Calculated properties

SnAu2MgCa (I-4m2) by DFT-PBEsol -> volume 23 Å³ per atom
Hg2Zn3CdS5Se (Cm), +3.6% (001) biaxial strain by Stillinger-Weber (force field) -> volume 24 Å³ per atom